Computed values

Q: What does DFT-r2SCAN give for O_i in Li19 Na9 O28 Si7 (No. 1)?
A: The binding energy of a single interstitial O atom is 0.20 eV and the change in cell volume induced by one extra oxygen atom is 7.5 Å3.

Task: estimate the r²SCAN+rVV10 result for Tl2BiCu3Se4 (P-1).
Answer: enthalpy of formation -0.32 eV/atom

In experiments on GeTe (R3m), the density is 6.2 g/cm³.
Task: estimate the r²SCAN+D4 result for germanium(II) telluride (No. 62).
Answer: crystal density 5.88 g/cm^3 and energy above the convex hull of competing phases 41 meV atom⁻¹

Task: estimate the r²SCAN+rVV10 result for a (130)-oriented surface of Al1 I5 Mg2 Te1 (No. 8).
Answer: E_surf 0.17 J/m²